Crystal & System & Theory & Remark & Hf-177 isotropic HFCC [MHz] & Axial part (A∥ − A_iso)/2 of the ¹⁷⁷Hf hyperfine tensor [MHz] \\
\hline
ferroelectric orthorhombic HfO2 & (Y_{Hf} + Y_{Hf}) complex, charge -1, spin 1/2, about C1 symmetry, nucleus: Hf with 7 O at 2.05 to 2.21 Å, 2.15 Å from the atom with the most spin & DD-PBE0 on HSE06 geometries & this charge is never the stable one; the electron may be partly the host's own; the isotropic part lacks core polarization & -20.0 & 0.65 \\